DFT results

DFT-PBEsol run on Ti4CuAg (P4/mmm) finished: ΔEf = -0.1 eV per atom
vdW-DF2 run on Hf2N2Se (P-3m1) finished: ΔEf = -1.9 eV per atom
PET-OMAD-S (machine-learned potential) run on tetragonal InRu₂Sn (P4/mmm) finished: ΔEf = -0.1 eV per atom
DFT-PBEsol run on monoclinic Bi₃Cd₃In₃S₂Se (Cm) finished: ΔEf = -0.2 eV per atom
MS2 run on orthorhombic AlCa₂Si₃ (Imm2) (remark: doubtful: it includes the strain energy of another functional's geometry) finished: ΔEf = -0.3 eV per atom
PET-OMAD-S (machine-learned potential) run on HgGaSe2 (R-3m) finished: ΔEf = -0.3 eV per atom
DFT (LDA) run on SrZnAsI (R-3m) (remark: doubtful: it includes the strain energy of another functional's geometry) finished: ΔEf = -1.1 eV per atom
MACE-MPA-0 (machine-learned potential) run on monoclinic Al₅Ni (C2/m) finished: ΔEf = -0.1 eV per atom
DFT-r2SCAN run on orthorhombic As₂Fe₈PSb (Imm2) (remark: doubtful) finished: ΔEf = 0.0 eV per atom
DFT-r2SCAN run on MgY2GeO6 (R-3) finished: ΔEf = -3.1 eV per atom
LAK run on BeZnI4 (I222) (remark: doubtful: it includes the strain energy of another functional's geometry) finished: ΔEf = -0.8 eV per atom
DFT-r2SCAN run on CsRb2KH4 (P4/mmm) finished: ΔEf = -0.2 eV per atom
r2SCAN+D3(BJ)-ATM run on monoclinic Ga₄N₃P (Cm) finished: ΔEf = -0.4 eV per atom
WC run on cubic AuCrZr₂ (Fm3̄m) (remark: doubtful: it includes the strain energy of another functional's geometry) finished: ΔEf = -0.1 eV per atom
r2SCAN+D3(BJ)-ATM run on orthorhombic Cd₂S₃Se₂Zn₃ (Imm2) finished: ΔEf = -0.9 eV per atom
DFT-r2SCAN run on rhombohedral Cu₃In₂KP₂ (R3̄m) finished: ΔEf = -0.1 eV per atom